DFT results

* MgScCo4 [F-43m]: vdW-DF2 density of electronic states g(E) within roughly 0.4 eV on either side of the Fermi level 1.098 states/eV per atom, spin polarization near the Fermi level -58.69 %, highest spin moment of any atom 1.276 μB
* MoSnO4 [P213], +1.5% (001) biaxial strain: PBEsol lowest q = 0 optical phonon frequency ν_opt (minus sign if imaginary) 42.84 cm^-1, mean electronic dielectric constant ε∞ 4.629, polarization-averaged long-wavelength refractive index 2.152
* MgTiCuZn [F-43m]: r2SCAN heat of formation -0.12 eV/atom
* InGa3As2Sb2 [Amm2]: PET-OMAD-S (machine-learned potential) lowest q = 0 optical phonon frequency ν_opt (minus sign if imaginary) 40.56 cm^-1
* TeOBr2I2 [C2/m], using the WOBr2I2 cell parameters: r2SCAN density of electronic states g(E) within roughly 0.2 eV on either side of the Fermi level 0.653 states/eV per atom
* SiGe [P21], uniaxial ε_[100] = -3%, ε⊥ = 0: r2SCAN calculated band gap 0.96 eV; vs measured: Si0.5Ge0.5 (alloy, amorphous): optical gap 1.43 eV (film, hydrogenated a-Si,Ge:H, about 50 at.% Ge, magnetron sputtered, Tauc plot)
* CaSnTe2 [R-3m]: LDA average volume per atom 30.8 A^3/atom
* Ba2LaS3 [P-3m1], on the lattice of Ca2LaS3: HSE06 (remark: without LO-TO splitting) highest Γ-point phonon frequency 315 cm^-1
* KRbLaYTe4 [P2/m], -0.8% (001) biaxial strain: PET-OMat-S (machine-learned potential) elastic strain energy 0.783 meV/atom, average in-plane stress (tensile positive) -0.402 GPa
* Mo2SeTe3 [Pm], +3% axial strain in the [100] direction: r2SCAN+D3(BJ) (remark: without LO-TO splitting) highest Γ-point phonon frequency 314 cm^-1
* CuHg2AlTe4 [I-42m]: r2SCAN effective mass of electrons 0.05 mₑ
* MgCd2S2Se [Imm2]: r2SCAN heat of formation -1.04 eV/atom
* Zn5S3SeTe [R3m]: Stillinger-Weber (force field) average volume per atom 22.3 A^3/atom
* HfTiNS [R3m]: optB88-vdW ρλ figure of merit for basal-plane transport 10.18 10⁻¹⁶ Ω m², ρ × λ parallel to the c axis 8.553 10⁻¹⁶ Ω m²
* NiSi2 [Fm-3m], +0.75% (110) biaxial strain: HISS calculated band gap 0.00 eV
* RbBiSeTe [R3m]: PET-MAD-S 1.6 (machine-learned potential) lowest q = 0 optical phonon frequency ν_opt (minus sign if imaginary) 47.74 cm^-1, average lattice thermal conductivity at 300 K 1.069 W m⁻¹ K⁻¹, lattice contribution to the thermal conductivity normal to the c axis at 300 K 1.155 W m⁻¹ K⁻¹, lattice thermal conductivity in the c direction at 300 K 0.897 W m⁻¹ K⁻¹, κl,avg (300 K, no isotope scattering) 1.071 W m⁻¹ K⁻¹